crystal & space group & system & method & remark & result \\
\hline
Al$_{2}$CdZr & #123 & using the ZrGaAl$_{2}$ cell parameters & DFT (r2SCAN) & - & ⟨d$_{NN}$⟩ 2.881 angstrom; average of the 12 shortest interatomic distances from the Cd site 2.883 angstrom \\
Hf2Pt2S6TeSe & P1 & on the lattice of Ti2Pt2S6TeSe & r2SCAN+D3(BJ) & - & ⟨d$_{NN}$⟩ 2.433 angstrom; mean radius of the first coordination shell around the hafnium site 2.518 angstrom \\
TaMnCo6 & P4/mmm & on the lattice of TaMnRh6 & DFT (r2SCAN) & - & ⟨d$_{NN}$⟩ 2.716 angstrom; average of the 12 shortest interatomic distances from the Co site 2.718 angstrom \\
CuIr7 & Fm-3m & -3% biaxial strain in the (001) plane, other dimensions held & DFT (r2SCAN) & - & ⟨d$_{NN}$⟩ 2.623 angstrom; d$_{min}$(Cu–first shell) 2.623 angstrom; maximum distance from Cu to its first-shell neighbors 2.664 angstrom \\
silver indium diselenide (AgInSe$_{2}$) & #166 & sheared by +1.2% between the [0001] and [11-20] axes & DFT (r2SCAN) & - & ⟨d$_{NN}$⟩ 2.775 angstrom; d$_{min}$(In–first shell) 2.764 angstrom; maximum distance from In to its first-shell neighbors 2.821 angstrom \\
Hf2CrZn & P4/mmm & on the lattice of Ti2CrZn & DFT (r2SCAN) & - & ⟨d$_{NN}$⟩ 2.648 angstrom; average of the 14 shortest interatomic distances from the Hf site 2.845 angstrom \\
Cs2ScAlF4Cl4 & I4/mmm, No. 139 & lattice fixed to that of Rb2ScAlF4Cl4 & hybrid DFT (HSE06) & - & ⟨d$_{NN}$⟩ 2.269 angstrom; average of the 8 shortest interatomic distances from the Cs site 3.327 angstrom \\
Ag$_{4}$ScSr$_{2}$YZn$_{4}$ & #12 & sheared by +1.12% between the [001] and [010] axes & DFT (r2SCAN) & - & ⟨d$_{NN}$⟩ 2.813 angstrom; d$_{min}$(Ag–first shell) 2.587 angstrom; maximum distance from Ag to its first-shell neighbors 3.077 angstrom \\
AlHf$_{5}$Zn$_{2}$ & #139 & using the Ti$_{5}$Zn$_{2}$Al cell parameters & DFT (r2SCAN) & - & ⟨d$_{NN}$⟩ 2.772 angstrom; average of the 12 shortest interatomic distances from the Hf site 2.831 angstrom \\
Mn6S3SeTe2 & Cm & on the lattice of Zn6S3SeTe2 & DFT (PBEsol) & doubtful: the cells may differ in a second way, such as a distortion that only some of them made, so their differences needn't come from the stated change & ⟨d$_{NN}$⟩ 2.386 angstrom \\
ordered Ga$_{0.2}$Al$_{0.8}$P & #119 & using the GaAl$_{4}$As$_{5}$ cell parameters & hybrid DFT (HSE06) & - & ⟨d$_{NN}$⟩ 2.457 angstrom; average of the 4 shortest interatomic distances from the P site 2.458 angstrom \\
CMo$_{2}$Zn & #166 & using the Cr$_{2}$ZnC cell parameters & DFT (r2SCAN) & - & ⟨d$_{NN}$⟩ 2.160 angstrom; average of the 3 shortest interatomic distances from the Mo site 2.029 angstrom \\
rhombohedral bismuth(III) telluride & #166 & uniaxially strained by +2.4% along [0001], zero transverse strain & HSE06+D3 & - & ⟨d$_{NN}$⟩ 3.089 angstrom; d$_{min}$(Te–first shell) 3.048 angstrom; maximum distance from Te to its first-shell neighbors 3.252 angstrom \\
TaMnNiRh & I-4m2 & on the lattice of TaMnIrRh & DFT (PBEsol) & - & ⟨d$_{NN}$⟩ 2.697 angstrom; average of the 12 shortest interatomic distances from the Ni site 2.718 angstrom \\
Cu$_{9}$FeTi$_{2}$ & #123 & using the Ti$_{2}$FeNi$_{9}$ cell parameters & DFT (PBEsol) & - & ⟨d$_{NN}$⟩ 2.473 angstrom; average of the 12 shortest interatomic distances from the Cu site 2.501 angstrom \\
CdF$_{4}$Sr & #63 & using the SrCaF$_{4}$ cell parameters & DFT (r2SCAN) & - & ⟨d$_{NN}$⟩ 2.282 angstrom; average of the 6 shortest interatomic distances from the Cd site 2.239 angstrom \\
ordered Sr$_{0.75}$Ca$_{0.25}$Se & #221 & sheared by +3.38% between the [110] and [001] axes & DFT (PBEsol) & - & ⟨d$_{NN}$⟩ 3.066 angstrom; d$_{min}$(Sr–first shell) 3.066 angstrom; maximum distance from Sr to its first-shell neighbors 3.067 angstrom \\
Cd$_{3}$MgSe$_{6}$Zn$_{2}$ & #8 & -1.5% biaxial (001) strain at constant perpendicular cell length & DFT (r2SCAN) & - & ⟨d$_{NN}$⟩ 2.502 angstrom; d$_{min}$(Mg–first shell) 2.523 angstrom; maximum distance from Mg to its first-shell neighbors 2.600 angstrom \\
chromium(V) fluoride (CrF$_{5}$) & #12 & using the MoF$_{5}$ cell parameters & rev-vdW-DF2 & - & ⟨d$_{NN}$⟩ 1.763 angstrom; average of the 6 shortest interatomic distances from the Cr site 1.804 angstrom \\
Ag2GeSSe2 & Cmc21 & +2.4% biaxial strain in the (001) plane, other dimensions held & hybrid DFT (HSE06) & - & ⟨d$_{NN}$⟩ 2.435 angstrom; d$_{min}$(Ag–first shell) 2.669 angstrom; maximum distance from Ag to its first-shell neighbors 2.801 angstrom \\
Be3HgS4 & P-43m & on the lattice of Be3HgSe4 & hybrid DFT (HSE06) & - & ⟨d$_{NN}$⟩ 2.317 angstrom; average of the 4 shortest interatomic distances from the S site 2.352 angstrom \\
Co$_{4}$CuPd & #174 & using the Co$_{4}$NiCu cell parameters & DFT (PBEsol) & - & ⟨d$_{NN}$⟩ 2.430 angstrom; average of the 12 shortest interatomic distances from the Pd site 2.476 angstrom \\
Cu2HgSnS4 & I-42m & -3% biaxial strain in the (001) plane, other dimensions held & DFT (r2SCAN) & - & ⟨d$_{NN}$⟩ 2.307 angstrom; d$_{min}$(Sn–first shell) 2.408 angstrom; maximum distance from Sn to its first-shell neighbors 2.408 angstrom \\
ScRhSnAl4 & P4/mmm & on the lattice of ScRhGaAl4 & DFT (r2SCAN) & - & ⟨d$_{NN}$⟩ 2.599 angstrom; average of the 12 shortest interatomic distances from the Sn site 2.931 angstrom \\